formula, space group, functional, absorptive part of the interband relative permittivity at 3 eV, absorptive part of the interband relative permittivity at 5 eV
hexagonal Cu₉Mg₂Ho, P6₃/mmc, DFT-r2SCAN, 8.1, 5.7